Calculated properties

Q: What does LAK on r²SCAN geometries give for a Zn atom (bonded to 4 O; 3.77 Å from the defect) at an O vacancy holding one H (charge +1; as H on metal; the missing O was bonded to 1 Ga and 3 Zn; nearest metals Ga at 1.7 Å, Zn at 2.0 Å, Zn at 2.1 Å, Zn at 2.6 Å and Zn at 3.4 Å) in In-Ga-Zn oxide (amorphous, 1:3:6 metal atomic ratio) (remark: such values missed their lab check; a learned potential made the glass)?
A: The ⁶⁷Zn C_Q is 15.2 MHz.

Q: What does PBEsol + Landauer transport give for Mn substituting for Ni at the Σ5 (210)[001] symmetric tilt grain boundary in CsCl-type NiAl (1.36 solute atoms per nm²) (remark: the same calculation in r2SCAN missed its lab check on pure metals' clean boundaries; what a magnetic solute adds depends strongly on the functional; may not be converged)?
A: The spin-up channel area-specific resistance is 1.56 fΩ m² and the spin-down specific resistance is 2.18 fΩ m².

Q: What does HSE06-D3(BJ)//r²SCAN+rVV10 give for the reaction Al(CH3)2* → AlCH3* + CH3* (decomposition of an adsorbed fragment; the group's CH3 moves to a surface Si atom that is three or more bonds from its site, and its Al atom bonds to a surface Si atom that is two bonds from its site) at the two atoms of one dimer (Si-Al(CH3)2 and Si-CH3) on otherwise adsorbate-free Si0.5Ge0.5(001) 2×1 surface, epitaxially strained to Si (−2.0%) (lateral cell area of 2.36 nm²) (remark: r2SCAN+rVV10 missed its lab check on barriers; a state with two lone dangling bonds may have a lower, spin-polarized form; one random arrangement of the alloy; the surface rearranged as it relaxed)?
A: The activation energy from the start of the reaction path is 0.43 eV and the reverse activation energy is 1.18 eV.

Task: estimate the r²SCAN+rVV10//rev-vdW-DF2 result for the reaction Rh(acac)3* → Rh(CH3C(O)CHC(CH2)O)(acac)2* + H* on Rh(211) precovered with 5.6 O per nm² (1.78 nm² cell, acac: acetylacetonate) (remark: the same calculation in rev-vdW-DF2 missed its lab check on clean surfaces' barriers; any barrier to entering the layer is left out; the slab's lower magnetic state isn't used).
Answer: ETS relative to the gas-phase reactant -1.48 eV

Task: estimate the optB88-vdW//rev-vdW-DF2 result for the loss of one H atom from adsorbed CH3CH2OH to the Ru(0001) surface, leaving CH2CH2OH* and H*, at a fluorine precoverage of 11.8 atoms per nm² (lateral cell area: 1.02 nm²) (remark: not checked against measurements).
Answer: reaction energy E_rxn, non-interacting separate adsorbates 1.60 eV

Q: What does RPBE//r²SCAN+rVV10 give for the reaction AsH2C(CH3)3(g) → AsHC(CH3)3* + H* (dissociative adsorption) at the two atoms of one dimer (bare As and bare As) on clean (001) surface of AlAs in the c(4×4)β structure (at the center dimer of a dimer block, 1.28 nm² supercell) (remark: not checked against measurements)?
A: The reactant adsorption energy (negative if bound) is 0.26 eV and the reaction energy relative to the separated reactants, product at the best site found is 0.17 eV.

Task: estimate the LAK on r²SCAN geometries result for an O atom (bonded to 1 In and 2 Ga; to 3 Ga without the defect; 2.30 Å from the defect) at an O vacancy (charge +2; the missing O was bonded to 3 In and 1 Ga; nearest metals In at 2.4 Å, In at 2.5 Å, In at 2.5 Å, Ga at 2.5 Å and Ga at 3.2 Å) in In-Ga-Zn oxide (amorphous, 1:4:1 metal atomic ratio) (remark: such values missed their lab check; a learned potential made the glass; includes a lasting rearrangement of the glass).
Answer: ¹⁷O quadrupolar coupling constant C_Q 5.64 MHz

Task: estimate the r²SCAN+rVV10 result for the reaction O-ZrI3* + H2O → O-ZrI2(OH)* + HI (co-reactant's ligand exchange; following O-H* + ZrI4 → O-ZrI3* + HI; the grafted Zr is bonded to one O and one OH of the surface) on SiO2(101) (α-cristobalite, 4.9 single silanols/nm²) (lateral cell size 1.63 nm²).
Answer: energy of the slab's highest occupied state with respect to vacuum prior to reaction -6.88 eV, pre-reaction slab LUMO (vs. vacuum) -3.87 eV and outward dipole change Δμ per cell (TS − initial surface) -0.19 e Å

Q: What does LAK + defect scattering theory give for interstitial O next to a vacancy of Mo in Al8Mo3 (space group C2/m) (vacancy on the 4i Mo site, cell with β = 101°) (remark: not checked against measurements; only the initial slope, as a whole at.% may add far less; may not be converged with the cell's size)?
A: The Δρ0,avg/c in the dilute limit is 16000 μΩ cm per at.%.

Task: estimate the r²SCAN result for an extra Sn atom in amorphous W36Si14N50 (relaxed from the largest voids, mean over sites) (remark: not checked against measurements; a learned potential made the glass; an estimate, as the glass settled further at some sites).
Answer: insertion energy relative to bulk Sn 1.02 eV

Q: What does r²SCAN give for an O atom (bonded to 3 In; 3.82 Å from the defect) at an O vacancy holding one H (charge +1; as H on metal; the missing O was bonded to 1 In and 2 Ga; nearest metals Ga at 1.6 Å, In at 2.1 Å, Ga at 2.1 Å, In at 3.5 Å and Ga at 3.7 Å) in amorphous In-Ga oxide (In:Ga = 1:1) (remark: such values missed their lab check; a learned potential made the glass)?
A: The ¹⁷O quadrupolar coupling constant C_Q is 5.05 MHz and the EFG asymmetry parameter η is 0.78.

Task: estimate the rev-vdW-DF2 result for the reaction IrCl(CO)* → IrCl* + CO* on Si-terminated IrSi(011) (axes b < a < c) precovered with 2.5 Cl per nm² (lateral cell area: 1.57 nm²) (remark: this method missed its lab check on clean surfaces' barriers).
Answer: Ea of the reverse step, with the products adsorbed apart as the reference 0.63 eV and transition-state energy relative to that on the clean surface, both referenced to the gas phase 0.09 eV

Q: What does r²SCAN with semicore states give for an O atom (bonded to 2 In, 1 Ga and 1 Zn at 1.86 to 2.35 Å) in In-Ga-Zn oxide (amorphous, 1:2:1 metal atomic ratio) (defect-free, melt-quenched sample 6) (remark: such values missed their lab check; a learned potential made the glass)?
A: The ¹⁷O quadrupolar coupling constant C_Q is -3.49 MHz.

Q: What does PBEsol ΔSCF on r²SCAN+rVV10 geometries give for a surface F atom (bonded to 2 Hf; 3.1 Å below the adsorbate-free surface's top heavy atom) beside intact adsorbed SiMe3(OMe) on fluorinated monoclinic HfO2(-111) surface (18.3 F/nm²) (at a coverage of 0.76/nm²) (remark: its lab check passed, but had no case like this; the surface is metastable, as it has a lower form; a bond of the surface opens)?
A: The F 1s core-level binding energy (CLBE, from the surface's pre-adsorption vacuum level, aligned to one measured peak) is 693.14 eV.

Task: estimate the r²SCAN result for a (001)-oriented SiTi surface (space group No. 62) (FeB-type (b shortest, a longest axis), 20.0 Å slab, 1 × 1 relaxation cell, cut through a 1.28 Å gap between atomic planes, Ti outermost on each side, the Ti atom 1.19 Å deeper than the outermost atom).
Answer: out-of-plane displacement Δz from the bulk site (positive outward) -0.04 Å, magnitude of the lateral shift from the unrelaxed bulk position 0.02 Å, net Bader charge 1.23 e and minimum Ti-Si distance 2.54 Å

Q: What does B3LYP-D4/C-PCM give for the first transition state in the aqueous cleavage of the Sc-N bond of Sc(OH)F(H2O)-NHSc(OH)2(H2O) (a cluster model of ScN) by HCl (3 further explicit waters, etchant at 1 mol/L, its parts already together, a path on which the metal first binds the new group; at this point: Sc-Cl forms)?
A: The Sc–N distance to the leaving group is 2.145 Å, the imaginary frequency (absolute value) is 80 cm-1, the length of the forming Sc–Cl bond is 3.178 Å and the forming bond–leaving group bond angle is 74 degrees.

Task: estimate the HISS result for substitutional bismuth on the gallium site (Bi_Ga) in beta-Ga2O3 (space group No. 12) (Ga site, CN = 6 (O), d_avg = 2.00 Å, M = 0 μB (q = +2), 1 μB (q = +1)) (remark: the host also self-traps holes; such values missed their lab check).
Answer: classical (Franck-Condon) emission energy for radiative hole capture at charge +1 1.37 eV and vertical absorption energy for exciting a valence band electron to the defect at charge +2 4.16 eV

Q: What does r²SCAN molecular dynamics give for the recoil ejection of AlO from the surface of initially bare Al(111), then modified (added O: 3.6 per nm²) (kick along the outward normal to the group AlO as a whole with ligands that it shared with its neighbours, which has 6 Al-Al, 1 Al-O and 2 O-Al bonds to the surface and whose Al lies 0.61 Å below the highest atom, 0.83 nm² cell at 0 K, one trajectory after a recoil of 12.33 eV)?
A: The Δr_max of the slab atoms as the ejected AlO comes clear is 2.50 Å.

Task: estimate the r²SCAN result for a free-standing 0.44 nm thick (100) film of TaN (space group Fm-3m) (2 atomic layers) (remark: not checked against measurements).
Answer: excess energy with respect to bulk at 0 K 0.310 eV/atom and excess energy per unit nominal surface area at 0 K 1.03 J m-2

Task: estimate the r²SCAN result for a pair made of a substitutional arsenic impurity and an interstitial chlorine atom (As_Si–Cl_i) in diamond cubic Si (space group No. 227) (total spin moment of 1 μB in the +1 charge state and 0 μB in the 0 charge state, with a metastable structure in the 0 charge state) (remark: one charge is never the lowest (negative U); this method missed its lab check).
Answer: (0/+) charge transition level above the VBM 0.56 eV and (0/+) charge transition level below the CBM 0.21 eV

Q: What does r²SCAN give for an O atom (of a hydroxyl; neighbours In at 2.23 Å (which has 6 O), In at 2.26 Å (5 O), In at 2.40 Å (6 O); H at 0.984 Å; 0.98 Å from the defect) at interstitial H (charge +1; as a hydroxyl; nearest metals Ga at 2.5 Å, In at 2.6 Å, In at 2.6 Å, In at 2.8 Å and Zn at 3.2 Å) in In-Ga-Zn oxide (amorphous, 2:3:1 metal atomic ratio) (remark: not checked against measurements; a learned potential made the glass; includes a lasting rearrangement of the glass; without the cell's charged background, about 0.2 eV higher per unit of positive charge; with the core hole its sign may differ)?
A: The initial-state O 1s core-level binding energy shift relative to the O average in the defect-free film is 0.86 eV and the initial-state contribution to the O 1s binding energy shift, referenced to the same atom with no defect present is 1.25 eV.

Q: What does r²SCAN+rVV10 with HSE06 band edges give for substitutional tin on the selenium site (Sn_Se) in antimonselite (Sb2Se3) (4c Wyckoff site, 3 Sb neighbors at an average of 2.87 Å, chemical potentials referenced to the elemental phases (Δμi = 0)) (remark: not checked against measurements)?
A: The formation energy ΔEf with the Fermi level at the center of the bandgap is 1.31 eV and the stable charge state q at midgap EF is 0.00 e.

Q: What does HSE06 give for Pca2_1 HfO2:Sr with 3.12% Sr on the cation sublattice and 1.56% compensating plus 1.56% uncompensated V_O on the O sublattice (zero external stress, one Hf31SrO62 SQS supercell, one domain, index 1 for the long axis and 3 for the polar axis, pointing along P relative to fluorite) (remark: not checked against measurements)?
A: The 33 component of the piezoelectric stress tensor e is -1.30 C/m², the 31 component of the piezoelectric stress tensor e is -1.62 C/m², the 32 component of the piezoelectric stress tensor e is -1.38 C/m², the 15 component of the piezoelectric stress tensor e is -0.28 C/m² and the 24 component of the piezoelectric stress tensor e is 0.50 C/m².

Q: What does ωB97M-V//ωB97X-D3(BJ) give for the gas-phase dissociation W(C2Me2)(CO)5⁺ → W(C2Me2)(CO)4⁺ + CO (C2Me2: 2-butyne) (remark: not checked against measurements; far from the other functionals)?
A: The 0 K dissociation energy is 0.97 eV.

Task: estimate the HSE06 result for substitutional beryllium on the gallium site (Be_Ga) in zinc-blende GaP (chemical potentials referenced to the elemental phases) (remark: not checked against measurements).
Answer: formation energy ΔEf with the Fermi level at the center of the bandgap 0.16 eV, stable charge state q at midgap EF -1 e and formation energy at the VBM for charge state -1 1.29 eV

Q: What does r²SCAN give for La interstitial in a-Ni50Zr50 (starting positions at the largest voids, after relaxation, mean over sites) (remark: not checked against measurements; a learned potential made the glass; some hops end in hardly any well; other atoms move most in some hops)?
A: The solution energy at the saddle point of the lowest-barrier hop, relative to bulk La is 2.52 eV.

Task: estimate the ωB97M-V/C-PCM//B3LYP-D4 result for the aqueous Zr(OH)F2-OZr(OH)3 + F⁻ reaction (Zr–O cleavage, ZrO2 cluster model) (3 additional explicit waters, etchant concentration 1 mol/L, via initial coordination of the entering group to the metal) (remark: this method missed its lab check; includes the metal's uptake of water; the metal may hold too few waters; forms with a further bridge, which can be much lower, were left out).
Answer: free energy of the product complex with respect to the isolated reactants at 25 °C -149.7 kJ/mol

Q: What does r²SCAN+rVV10 give for a short-circuited capacitor of tetragonal P4mm KNbO3(001) with VN(001) electrodes (16 cation planes thick, ending in NbO2 below and KO above, rock-salt VN strained to fit the film, started as one domain, polarized toward the top interface, polarity named as it started, planes counted from the interface that the polarization points away from) (remark: not checked against measurements; the film split into two opposed domains, so its polarization and field are only means)?
A: The cation–anion polar displacement along the film normal in cation plane 13 is -0.19 Å, the cation–anion polar displacement along the film normal in cation plane 14 is -0.16 Å, the cation–anion polar displacement along the film normal in cation plane 15 is -0.25 Å and the cation–anion polar displacement along the film normal in cation plane 16 is -0.48 Å.

Q: What does detailed balance with unit sticking on optB88-vdW//rev-vdW-DF2 give for AlH2(Me-amd) adsorbed on the Al/Ru-terminated (110) surface of RuAl (Me-amd: N,N'-dimethylacetamidinate) (remark: the same calculation in rev-vdW-DF2 missed its lab check on binding energies)?
A: The log₁₀ of the desorption rate coefficient in s⁻¹ at 200 °C is -22.8, the log₁₀ of the desorption rate coefficient in s⁻¹ at 300 °C is -15.9 and the log₁₀ of the desorption rate coefficient in s⁻¹ at 400 °C is -11.0.

Q: What does RPBE give for Nb at the coincidence interface of Mo(110) with Ti(0001) (one solute atom per 1.05 nm², matched at 15:14 surface cells, rotated by 0.4°, Ti strained by 1.4% and -0.6%) (remark: the same calculation in r2SCAN missed its lab check; an idealized interface, with no sites tried inside the Ti; the partner has distorted; may depend strongly on the coverage; the host has moments that may be an artifact)?
A: The change in ideal work of separation per segregant atom, Rice-Wang thermodynamic model, segregant on the Mo fracture surface (negative if embrittling) is -0.27 eV.

Q: What does r²SCAN+rVV10 on rev-vdW-DF2 geometries give for an ordered monolayer of the alcohol C18H38O (R-OH → RO* + ½ H2, R = octadecyl) on Ta(110) (clean surface) (5.21 molecules/nm², 2 per cell) (remark: not checked against measurements)?
A: The reaction energy per molecule relative to the uncoated surface and gas-phase molecules (negative = favorable) is -3.77 eV and the bare-substrate work function is 5.00 eV.

Task: estimate the HSE06 result for an interstitial bromine atom (Br_i) in alpha-quartz GeO2 (in the lowest-energy configuration along its migration path) (remark: a rival form or path lies close; not checked against measurements).
Answer: defect relaxation volume in charge state -1 at EF = E_VBM 41.0 Å³ and relaxation volume (charge state -1, electron reservoir at the CBM) 32.1 Å³